DFT results

LDA predicts that SrPdAu4 in P-6m2 has a theoretical VBM–CBM gap of 0.00 eV.
LDA+SOC predicts that Cr4CoRh in Pmma (2 + 2 superlattice) has a magnetic moment of 0.00 μ_B/atom.
vdW-DF2 predicts that Ti2Fe3As2 in R3m (remark: doubtful: it includes the strain energy of another functional's geometry) has a ΔE_f of -0.23 eV per atom.
PBEsol gives NaCuMnTeSe in P3m1 (1 + 1 superlattice) a magnetic moment of 0.99 μ_B/atom.